Calculated properties

| Formula | Space group | Functional | Result |
|---|---|---|---|
| orthorhombic Sr2BaF8 | Immm | r²SCAN | NN F–F separation 1.96 Å; nearest-neighbour Sr–F distance 2.49 Å; nearest-neighbour Ba–F distance 2.69 Å |
| VIr2Pd | Amm2 | r²SCAN | nearest-neighbour V–Ir distance 2.64 Å; NN Pd–Pd separation 2.67 Å |
| monoclinic Zn7Ni4La3 | C2/m | r²SCAN | nearest-neighbour Ni–Zn distance 2.45 Å; nearest-neighbour La–Ni distance 2.81 Å |
| monoclinic Th2C2S | C2/c | r²SCAN | NN C–C separation 1.39 Å; nearest-neighbour Th–C distance 2.31 Å; nearest-neighbour Th–S distance 2.99 Å |
| Zr4Co2In4Ga | P2/m | r²SCAN | NN Co–Co separation 2.61 Å; nearest-neighbour Zr–Co distance 2.63 Å; nearest-neighbour Co–In distance 2.79 Å; nearest-neighbour In–Ga distance 2.92 Å |
| tetragonal BiBa2 | I4/mmm | r2SCAN+rVV10 | nearest-neighbour Ba–Bi distance 3.57 Å |
| trigonal ScZnNaCl6 | P-31c | r2SCAN+rVV10 | nearest-neighbour Zn–Cl distance 2.46 Å; nearest-neighbour Sc–Cl distance 2.49 Å; nearest-neighbour Na–Cl distance 2.79 Å |
| cubic NbTlF6 | Fm-3m | r²SCAN | nearest-neighbour Nb–F distance 1.91 Å; nearest-neighbour Tl–F distance 2.81 Å |
| La2SbSe | P4/mmm | r2SCAN+rVV10 | nearest-neighbour La–Sb distance 3.16 Å; nearest-neighbour La–Se distance 3.16 Å |
| rhombohedral Np3KCs2O12 | R-3m | r²SCAN | nearest-neighbour Np–O distance 1.81 Å; nearest-neighbour K–O distance 2.87 Å; nearest-neighbour Cs–O distance 3.09 Å |
| Hf2O(AsO4)2 | C2/m | r²SCAN | nearest-neighbour As–O distance 1.65 Å; nearest-neighbour Hf–O distance 2.00 Å |
| ScHf2Ga9 | P4/mmm | r²SCAN | NN Ga–Ga separation 2.87 Å; nearest-neighbour Hf–Ga distance 2.87 Å; nearest-neighbour Sc–Ga distance 2.87 Å |